Computed values

We ran r2SCAN meta-GGA on the (100) facet of orthorhombic YPdAs (Pnma) (slab thickness = 10.4 Å) and found that its work function is 2.51 eV. We ran DFT (PBEsol) on the (100) surface of Mg2Au3Ag4 (C2/m) (8.7 Å film) and found that its density of states within about 0.2 eV of the Fermi level is 0.292 states/eV per atom. We ran HISS on a neutral silicon-site vacancy (5-fold site) in tetragonal BaFeSi3 (I4mm) (simulation box of 25 atoms) and found that its density of states within about 0.4 eV of the Fermi level is 0.262 states/eV per atom, its spin polarisation near the Fermi level is -13.50 %, its net spin moment of the cell is 12.09 μB and its largest spin moment on one atom is 2.677 μB. When the (010) surface of Cr2O3 (Immm) (5.8 Å film) is calculated with PBEsol+SOC (remark: not the ground state), the largest spin moment on one atom is 2.867 μB and the largest orbital moment on one atom, in size is 0.044 μB. When monoclinic Ca3Cu2Al7 (C2/m) is calculated with DFT-LDA, the calculated band gap is 0.00 eV. We ran PET-OMat-S (machine-learned potential) on trigonal Hf2CuZn6 (P-3m1) and found that its lowest optical phonon at the zone centre (negative if imaginary) is 43.94 cm⁻¹. When rhombohedral Ti2Co3Ir3 (R-3m) is calculated with SOGGA, the energy of formation is -0.47 eV per atom. When the (100) surface of TiRh2 (Cmmm) (7.6 Å film) is calculated with r2SCAN meta-GGA, the work function is 4.48 eV. When a neutral aluminum-site vacancy (5-fold site) in orthorhombic La2Pd4InAl3 (C222) (relative to the pure elements, supercell of 30 atoms) is calculated with DFT (PBEsol) (remark: doubtful), the defect formation energy is 1.74 eV. We ran HSE06 hybrid DFT on a neutral germanium-site vacancy (site 1 of 7) in orthorhombic SnGe13 (Imm2) (simulation box of 28 atoms) and found that its density of states within about 0.4 eV of the Fermi level is 0.117 states/eV per atom. We ran HSEsol on the (311) surface of L12 Pt3Ag (Pm-3m) (5.9 Å film) and found that its calculated band gap is 0.00 eV. We ran HSE06 hybrid DFT on a neutral selenium-site vacancy (site 1 of 3) in monoclinic W3VS5Se3 (Pm) (simulation box of 24 atoms) and found that its density of states within about 0.4 eV of the Fermi level is 0.213 states/eV per atom. We ran HSE06 hybrid DFT on a neutral interstitial carbon atom in tetragonal Rh4Zn2SnSi (P4/mmm) (simulation box of 32 atoms) and found that its density of states within about 0.4 eV of the Fermi level is 0.217 states/eV per atom. When substitutional antimony on the silicon site (site 2 of 2) in trigonal W2TiSi2C5 (P3m1) (1/8 substitution) is calculated with HSE06 hybrid DFT, the density of states within about 0.4 eV of the Fermi level is 0.257 states/eV per atom. When the (11-20) facet of rhombohedral Sr2PdAl (R3m) (slab thickness = 8.7 Å) is calculated with DFT (PBEsol), the surface energy is 0.68 J/m². When the (11-20) facet of trigonal RbScHgBr6 (P312) (slab thickness = 7.1 Å) is calculated with HSE06 hybrid DFT, the calculated band gap is 3.89 eV. We ran r2SCAN meta-GGA on a neutral niobium-site vacancy in monoclinic Ta3Nb2W5 (P2/m) (relative to the pure elements, supercell of 40 atoms) and found that its defect formation energy is 3.72 eV. We ran r2SCAN meta-GGA on the (100) surface of Pt4Sn (I4/m) (9.4 Å film) and found that its work function is 5.07 eV. When the (110) facet of tetragonal Pb2CdSSe2 (I4mm) (slab thickness = 11.9 Å) is calculated with WC, the calculated smallest direct gap is 1.091 eV. When a neutral In-on-P antisite in In2GaP2As (P-3m1) (24-atom cell) is calculated with HSE06 hybrid DFT, the density of states within about 0.4 eV of the Fermi level is 0.296 states/eV per atom. We ran DFT (PBEsol) on VFePtPd (I-4m2) (remark: doubtful) and found that its volume is 13.4 Å³ per atom. When the (001) facet of orthorhombic Ti2Ru (Cmcm) (slab thickness = 11.0 Å) is calculated with HSE06 hybrid DFT, the work function is 4.64 eV. When a neutral Ag vacancy (next to 8 Ag and 4 Al) in Ag6InAl (P4/mmm) (32-atom cell) is calculated with HSEsol, the density of states within about 0.4 eV of the Fermi level is 0.281 states/eV per atom. When monoclinic YAl2InN4 (P2/m) is calculated with r2SCAN meta-GGA, the volume is 10.9 Å³ per atom.